First-principles data

[GGA-PBE] Cu4In3Sn in No. 25: maximum first-shell Sn–neighbour separation r_max = 2.826 angstrom
[r²SCAN] GeSi2C2Sn in Imm2: maximum first-shell Sn–neighbour separation r_max = 2.401 angstrom
[GGA-PBEsol] La2PbSnS6 in P21/c, -3.6% uniaxial strain along [100]: maximum first-shell Sn–neighbour separation r_max = 2.808 angstrom, mean ε_trans = 1.211 %
[GGA-PBE] SnGeSiN4 in No. 6, (001)-plane biaxial strain: -1%: maximum first-shell Sn–neighbour separation r_max = 2.102 angstrom, (001) out-of-plane strain = 0.810 %
[GGA-PBEsol] BaSnN2C2S2Cl2 in No. 6, (001)-plane biaxial strain: -0.8%: maximum first-shell Sn–neighbour separation r_max = 2.948 angstrom, (001) out-of-plane strain = 1.331 %
[r²SCAN] Sn2ZnO3 in No. 12, (001)-plane biaxial strain: +1%: maximum first-shell Sn–neighbour separation r_max = 2.214 angstrom, (001) out-of-plane strain = -0.130 %
[r²SCAN] Pt3Zn3Sn2 in No. 25: maximum first-shell Sn–neighbour separation r_max = 2.994 angstrom
[GGA-PBEsol] tin(II) sulfide (SnS) in No. 62, (010)-plane biaxial strain: -1.6%: maximum first-shell Sn–neighbour separation r_max = 2.683 angstrom, (010) out-of-plane strain = 1.050 %
[GGA-PBE] Pb2TiSnO6 in No. 25, (100)-plane biaxial strain: -1.5%: maximum first-shell Sn–neighbour separation r_max = 2.188 angstrom, (100) out-of-plane strain = 1.159 %
[GGA-PBE] ordered Sn0.25Ge0.75O2 in No. 65: maximum first-shell Sn–neighbour separation r_max = 2.076 angstrom
[GGA-PBE] Sn2SSe in Pmm2, +1% biaxial strain in the (001) plane: maximum first-shell Sn–neighbour separation r_max = 3.240 angstrom, (001) out-of-plane strain = -0.800 %
[GGA-PBEsol] Mg14SnSb in No. 38, (001)-plane biaxial strain: -1.6%: maximum first-shell Sn–neighbour separation r_max = 3.345 angstrom, (001) out-of-plane strain = 1.018 %
[GGA-PBEsol] ordered Sn0.25Si0.25Ge0.5 in No. 8, (100)-plane biaxial strain: -1%: maximum first-shell Sn–neighbour separation r_max = 2.653 angstrom, (100) out-of-plane strain = 0.546 %
[rev-vdW-DF2] SnWSe4 in P2/m: maximum first-shell Sn–neighbour separation r_max = 2.808 angstrom
[GGA-PBE] epsilon-Ag3Sn, (001)-plane biaxial strain: -0.75%: maximum first-shell Sn–neighbour separation r_max = 3.060 angstrom, (001) out-of-plane strain = 1.135 %
[r²SCAN+rVV10] SnReS4 in No. 10, P = 4 GPa: maximum first-shell Sn–neighbour separation r_max = 2.572 angstrom, volumetric change = -7.625 %
[GGA-PBEsol] PdNi3Sn4 in Pm, +1% biaxial strain in the (100) plane: maximum first-shell Sn–neighbour separation r_max = 2.805 angstrom, (100) out-of-plane strain = -1.299 %
[GGA-PBEsol] Ni3Au3Sn2 in No. 6, (001)-plane biaxial strain: +0.5%: maximum first-shell Sn–neighbour separation r_max = 3.157 angstrom, (001) out-of-plane strain = -0.865 %
[r²SCAN] Ag5CuSn2 in No. 25, ε_[010] = -0.5%, uniaxial: maximum first-shell Sn–neighbour separation r_max = 3.053 angstrom, mean ε_trans = 0.179 %
[rVV10] Sn4SiC3 in No. 25, P = 0.5 GPa: maximum first-shell Sn–neighbour separation r_max = 3.014 angstrom, volumetric change = -0.896 %
[r²SCAN+D3(BJ)] SnF2Br2 in No. 65, (010)-plane biaxial strain: -2.4%: maximum first-shell Sn–neighbour separation r_max = 2.039 angstrom, (010) out-of-plane strain = 0.539 %
[GGA-PBEsol] ordered Sn0.5Si0.5O2 in No. 5, ε_[010] = -0.75%, uniaxial: maximum first-shell Sn–neighbour separation r_max = 1.945 angstrom, mean ε_trans = 0.231 %
[r²SCAN] ZnSnO2 in Imma, at 6 GPa: maximum first-shell Sn–neighbour separation r_max = 2.179 angstrom, volumetric change = -14.39 %
[GGA-PBEsol] Ba2TiSnO6 in No. 25, (010)-plane biaxial strain: -0.5%: maximum first-shell Sn–neighbour separation r_max = 2.093 angstrom, (010) out-of-plane strain = 0.323 %
[GGA-PBE] SnMoO4 in Cmmm, +0.5% biaxial strain in the (001) plane: maximum first-shell Sn–neighbour separation r_max = 2.122 angstrom, (001) out-of-plane strain = -0.342 %
[r²SCAN] SnGe2O6 in No. 21, P = 4 GPa: maximum first-shell Sn–neighbour separation r_max = 1.916 angstrom, volumetric change = -5.263 %
[GGA-PBE] Nb3V3SnGe in Pmm2, -2.4% uniaxial strain along [010]: maximum first-shell Sn–neighbour separation r_max = 2.882 angstrom, mean ε_trans = 0.717 %
[r²SCAN] η-AuSn4 in Ccce, +0.5% biaxial strain in the (001) plane: maximum first-shell Sn–neighbour separation r_max = 3.077 angstrom, (001) out-of-plane strain = -0.428 %
[r²SCAN] Au2In6Sn in No. 164, (0001)-plane biaxial strain: +2.4% (remark: doubtful): maximum first-shell Sn–neighbour separation r_max = 3.306 angstrom
[GGA-PBEsol] SiSn in Imm2, -1.2% biaxial strain in the (001) plane: maximum first-shell Sn–neighbour separation r_max = 2.753 angstrom, (001) out-of-plane strain = 1.028 %
[GGA-PBE] Ag3Ga3Sn2 in No. 25: maximum first-shell Sn–neighbour separation r_max = 3.565 angstrom
[GGA-PBE] Ca2SnO4 in Pbam, -1% uniaxial strain along [001]: maximum first-shell Sn–neighbour separation r_max = 2.162 angstrom, mean ε_trans = 0.264 %